When Cl on S's site beside a vacancy of S across the layer in free-standing monolayer 2H-WS2 is calculated with rev-vdW-DF2 (remark: such values missed their lab check), the charge-state transition level (+/0) referenced to the VBM is 0.71 eV, the charge-state transition level (+/0) under the CBM is 1.15 eV, the ε(+1/0) − E$_{vac}$ is -5.21 eV, the charge-state transition level (0/-) referenced to the VBM is 1.72 eV, the charge-state transition level (0/-) under the CBM is 0.14 eV and the ε(0/-1) − E$_{vac}$ is -4.21 eV.